1. BaSrMnS$_3$ (Pnma, #62): r²SCAN+rVV10 elastic constant (C11) 87.9 GPa, elastic constant (C12) 35.2 GPa, elastic constant (C13) 35.0 GPa, elastic constant (C22) 90.2 GPa, elastic constant (C23) 26.5 GPa, elastic constant (C33) 90.7 GPa
2. Mg$_2$CoRhSb$_2$ (Ibam, #72): r²SCAN elastic constant (C11) 142 GPa, elastic constant (C12) 51.2 GPa, elastic constant (C13) 49.4 GPa, elastic constant (C22) 162 GPa, elastic constant (C23) 50.7 GPa, elastic constant (C33) 156 GPa
3. CaAg$_3$Al$_2$ (Cmmm, #65): r²SCAN elastic constant (C11) 147 GPa, elastic constant (C12) 45.6 GPa, elastic constant (C13) 44.4 GPa, elastic constant (C22) 122 GPa, elastic constant (C23) 53.0 GPa, elastic constant (C33) 170 GPa
4. Ba$_2$Y$_2$O$_5$ (C2/m, #12): r²SCAN elastic constant (C44) 58.7 GPa, elastic constant (C55) 56.0 GPa, elastic constant (C66) 50.7 GPa, elastic constant (C15) -3.5 GPa, elastic constant (C25) 2.4 GPa, elastic constant (C35) 19.6 GPa
5. SrIn2F8 (C2/m): r²SCAN elastic constant (C44) 32.5 GPa, elastic constant (C55) 52.9 GPa, elastic constant (C66) 9.5 GPa, elastic constant (C15) -4.4 GPa, elastic constant (C25) -15.6 GPa, elastic constant (C35) -16.2 GPa
6. Sc4Zr3O12 (P-1): r²SCAN elastic constant (C44) 94.0 GPa, elastic constant (C55) 104 GPa, elastic constant (C66) 95.5 GPa, elastic constant (C14) -18.1 GPa, elastic constant (C15) 6.4 GPa, elastic constant (C16) -4.5 GPa
7. La$_4$SnAs$_2$S (P2/m, #10): r²SCAN+rVV10 elastic constant (C46) 18.6 GPa
8. ZrTi$_2$GaC (P4/mmm, #123): r²SCAN elastic constant (C11) 326 GPa, elastic constant (C12) 86.4 GPa, elastic constant (C13) 56.9 GPa, elastic constant (C33) 317 GPa, elastic constant (C44) 58.9 GPa, elastic constant (C66) 106 GPa
9. Cs$_4$UO$_2$(CO$_3$)$_3$ (C2/c, #15): r²SCAN elastic constant (C46) -3.4 GPa
10. Rb$_3$K$_2$IO$_6$ (C2/m, #12): r²SCAN elastic constant (C46) -2.9 GPa
11. VAsO$_2$ (C2/m, #12): r²SCAN+U elastic constant (C44) 45.5 GPa, elastic constant (C55) 38.3 GPa, elastic constant (C66) 45.7 GPa, elastic constant (C15) 6.2 GPa, elastic constant (C25) -2.0 GPa, elastic constant (C35) -9.6 GPa
12. PdBr$_2$ (palladium bromide) (C2/c, #15): r²SCAN+rVV10 elastic constant (C11) 30.8 GPa, elastic constant (C12) 6.5 GPa, elastic constant (C13) 10.5 GPa, elastic constant (C22) 22.9 GPa, elastic constant (C23) 12.0 GPa, elastic constant (C33) 43.6 GPa
13. Y$_4$Co$_3$Cu (Pmm2, #25): r²SCAN elastic constant (C11) 109 GPa, elastic constant (C12) 55.6 GPa, elastic constant (C13) 52.6 GPa, elastic constant (C22) 104 GPa, elastic constant (C23) 57.3 GPa, elastic constant (C33) 77.4 GPa
14. PdTi$_2$Se$_4$ (C2/m, #12): r²SCAN elastic constant (C46) -2.7 GPa
15. La$_3$CeO$_6$ (R$\bar{3}$, #148): r²SCAN+U elastic constant (C11) 184 GPa, elastic constant (C12) 78.2 GPa, elastic constant (C13) 98.3 GPa, elastic constant (C33) 151 GPa, elastic constant (C44) 41.4 GPa, elastic constant (C14) 0.9 GPa
16. Na7Fe3O8 (P-1): r²SCAN+U elastic constant (C11) 107 GPa, elastic constant (C12) 38.7 GPa, elastic constant (C13) 28.5 GPa, elastic constant (C22) 107 GPa, elastic constant (C23) 43.6 GPa, elastic constant (C33) 94.0 GPa
17. Mg$_8$InGa$_2$ (P$\bar{1}$, #2): r²SCAN elastic constant (C24) -0.2 GPa, elastic constant (C25) 0.4 GPa, elastic constant (C26) -0.6 GPa, elastic constant (C34) 1.2 GPa, elastic constant (C35) -1.6 GPa, elastic constant (C36) 1.5 GPa
18. Ni$_2$PdZn$_8$ (C2/m, #12): r²SCAN elastic constant (C11) 188 GPa, elastic constant (C12) 122 GPa, elastic constant (C13) 72.4 GPa, elastic constant (C22) 170 GPa, elastic constant (C23) 107 GPa, elastic constant (C33) 221 GPa
19. LaYIrGe$_2$ (C2/m, #12): r²SCAN elastic constant (C11) 128 GPa, elastic constant (C12) 64.1 GPa, elastic constant (C13) 56.2 GPa, elastic constant (C22) 155 GPa, elastic constant (C23) 80.5 GPa, elastic constant (C33) 139 GPa
20. Ag3InHfTe4 (P-43m): r²SCAN+rVV10 (remark: elastically unstable) elastic constant (C11) 42.1 GPa, elastic constant (C12) 26.4 GPa, elastic constant (C44) -7.9 GPa
21. CoNiP (F$\bar{4}$3m, #216): r²SCAN elastic constant (C11) 333 GPa, elastic constant (C12) 134 GPa, elastic constant (C44) 101 GPa
22. Zr$_2$NbRu$_5$Si$_2$ (P4/mbm, #127): r²SCAN elastic constant (C11) 352 GPa, elastic constant (C12) 148 GPa, elastic constant (C13) 196 GPa, elastic constant (C33) 288 GPa, elastic constant (C44) 119 GPa, elastic constant (C66) 137 GPa
23. SrN$_2$ (strontium diazenide) (C2/c, #15): r²SCAN elastic constant (C44) 61.4 GPa, elastic constant (C55) 43.8 GPa, elastic constant (C66) 45.0 GPa, elastic constant (C15) -19.0 GPa, elastic constant (C25) 22.7 GPa, elastic constant (C35) 0.8 GPa
24. CaYAgTeSe$_2$ (Cmcm, #63): r²SCAN+rVV10 (remark: elastically unstable) elastic constant (C11) 110 GPa, elastic constant (C12) 29.6 GPa, elastic constant (C13) 17.7 GPa, elastic constant (C22) 69.9 GPa, elastic constant (C23) 23.8 GPa, elastic constant (C33) 78.3 GPa